Calculated properties

A 2D sheet of Po₃Bi₂ (space group #166) (1-layer) was studied in rev-vdW-DF2, where its calculated VBM–CBM gap equals 0.47 eV. CoNi₃ intermetallic (space group #139) was studied in SevenNet-0 (machine-learned potential), where its atomic volume equals 10.9 A^3/atom. Within vdW-DF-C09, a La-for-Zr substitution (La_Zr) (site 1 of 2) in BaSr₃Zr₄O₁₂ (barium strontium zirconium oxide) (space group #6) (1/8 substitution) (remark: doubtful: the moment doesn't fit the electron count, so bands are partly filled on this k-mesh) is found to have a total spin magnetic moment of the cell of 0.804 Bohr magnetons and a maximum atom-resolved spin moment of 0.122 Bohr magnetons. Within r²SCAN, Ca3SeC3 (space group P-6m2) is found to have an atomic volume of 19.0 A^3/atom. The (110) surface of LaYAgCu (space group P4mm) (10.0 Å film) was studied in r²SCAN, where its average distance from each atom to its closest neighbor equals 2.885 Å, its extent of the slab's atomic coordinates along the surface normal equals 7.864 Å and its minimum atomic pair distance r_min equals 2.781 Å. Within r²SCAN, TaV₂Rh₃Ni₆ intermetallic (space group #12) is found to have an atomic volume of 12.2 A^3/atom. Within HSE, Cs₂Cd₂AsBi (space group #99) is found to have a N(E) within ~0.4 eV of EF of 0.053 states/eV per atom. Within LDA, the (10-10) surface of Zr3NiCu2Al3 (space group P-62m) (22.5 Å film) (remark: doubtful: it includes the strain energy of another functional's geometry) is found to have a specific surface energy of 2.26 J m-2. A neutral Br self-interstitial (Brᵢ) in Cs₂SrMnBr₆ (cesium strontium manganese bromide) (space group #164) (30-atom cell, μi = μi(pure element)) was studied in HSE (remark: doubtful: it includes the strain energy of another functional's geometry), where its formation enthalpy equals 0.61 eV. A (100) slab of In₄SnTe₅ (indium tin telluride) (space group #139) (8.8 Å thick layer) was studied in r²SCAN, where its workfunction equals 4.52 eV. Within HISS, a (101̄0) thin film of MoVC₂ (molybdenum vanadium carbide) (≈10 Å thick, C → B substitution at the outermost C sites) is found to have a calculated VBM–CBM gap of 0.00 eV. A (100) slab of ZnO (zinc oxide) (space group #61) (8.2 Å thick layer) was studied in HSEsol (remark: doubtful: it includes the strain energy of another functional's geometry), where its specific surface energy equals 0.66 J m-2. Within r2SCAN+rVV10, a neutral Al vacancy (10-fold site) in Ca3Ag4Al7 (space group P-1) (28-atom cell) is found to have a N(E) within ~0.4 eV of EF of 0.386 states/eV per atom. Neutral Mg on the Zn site (Mg_Zn) in ordered Mg₀.₅Zn₀.₅O (space group #115) (cell size N_atoms = 32) was studied in GW (G0W0@r2SCAN), where its calculated widest DOS gap near the Fermi level EF equals 4.034 eV and its calculated E_LUMO − E_HOMO equals 4.034 eV. When Mg0.5Zn0.5O (alloy) is measured, the band gap is 4.5 eV (film). Within HSE, neutral Nb on the Ti site (Nb_Ti) (site 2 of 2) in Ti₄NbMo₃C₄ (titanium niobium molybdenum carbide) (space group #160) (cell size N_atoms = 24) is found to have a N(E) within ~0.4 eV of EF of 0.536 states/eV per atom. Within GGA-PBEsol, a (010) slab of V₅Ru₆Si (vanadium ruthenium silicide) (space group #65) (12.7 Å thick layer) is found to have a workfunction of 4.88 eV. Within MVS, Pt substituting for Cu in TiNiCuZn (space group F-43m) (1 in 8) is found to have a N(E) within ~0.4 eV of EF of 0.646 states/eV per atom. Within HSE, the (0001) surface of TaNb2Co9 (space group R-3m) (12.3 Å film) is found to have a net spin moment of 0.71 μB/atom. BiCdZnNaKSb (space group #8) was studied in LDA (remark: doubtful: it includes the strain energy of another functional's geometry), where its energy of mixing ΔE_mix (reference states: KNaCd₂BiSb and KNaZn₂BiSb, both in space group P3m1) equals 16.32 meV atom⁻¹. A neutral Cr-site vacancy (V_Cr) in Ag₂CrO₂ (silver chromium oxide) (space group #164) (cell size N_atoms = 35) was studied in r²SCAN, where its N(E) within ~0.4 eV of EF equals 0.221 states/eV per atom, its spin polarisation in the vicinity of the Fermi level equals 74.55 %, its total spin magnetic moment of the cell equals 13.46 Bohr magnetons and its maximum atom-resolved spin moment equals 2.060 Bohr magnetons. Within GGA-PBEsol, VRh2Pt (space group Ama2) is found to have a ΔEf of -0.46 eV atom⁻¹. Within M08-HX, elpasolite UNaCs₂Cl₆ is found to have a calculated widest DOS gap near the Fermi level EF of 4.504 eV, a calculated E_LUMO − E_HOMO of 4.504 eV and a maximum atom-resolved spin moment of 2.928 Bohr magnetons. Within PET-OMAD-S (machine-learned potential), Sc2InSe (space group P63/mmc) is found to have an atomic volume of 21.8 A^3/atom. Within GGA-PBEsol, a neutral C vacancy in AlMoCN (space group P3m1) (36-atom cell, from the pure elements) is found to have a formation enthalpy of 0.62 eV. Within LDA+SOC, an ordered YTe₀.₅Se₀.₅(110) slab (space group #99) (5.8 Å thick layer) is found to have a workfunction of 3.45 eV. Within N12, a Co-for-Ni substitution (Co_Ni) (12-fold site) in Ca₃Ni₇B₂ (calcium nickel boride) (space group #12) (1/21 substitution) (remark: doubtful: it includes the strain energy of another functional's geometry) is found to have an energy of substitution of 0.33 eV. Within GGA-PBEsol, neutral Ar at an interstitial site (Arᵢ) in K₃BP₂ (space group #15) (cell size N_atoms = 24) is found to have a calculated widest DOS gap near the Fermi level EF of 1.659 eV and a calculated E_LUMO − E_HOMO of 1.659 eV. Within GGA-PBEsol, a FeCuSr₂O₃S(100) slab (space group #129) (5.8 Å thick layer) is found to have a workfunction of 3.32 eV. Within mBEEF, an ordered Mg₀.₅Cd₀.₅Te(112̄0) slab (space group #160) (9.2 Å thick layer) is found to have an ionization potential of 5.97 eV. A (110) thin film of Sc₂PtSn intermetallic (roughly 9 angstroms thick, using the ordered phase's crystallographic axes) was studied in r²SCAN, where its N(E) within ~0.2 eV of EF equals 0.348 states/eV per atom. A neutral Tl vacancy in Tl2SeI4 (space group I4/mmm) (28-atom cell) was studied in HSE, where its calculated widest DOS gap near the Fermi level EF equals 1.807 eV, its total spin magnetic moment of the cell equals 1 Bohr magnetons and its maximum atom-resolved spin moment equals 0.068 Bohr magnetons. Within LDA, a 2D sheet of ordered Zr₀.₇₅Ti₀.₂₅S₂ (space group #166) (number of layers: 3) is found to have an ionization potential of 6.40 eV.